DFT results

NiHg (space group Pm-3m, no. 221), compare: mixture / RPBE against the same mixture / energy above the competing-phase mixture (RPBE) 240 meV per atom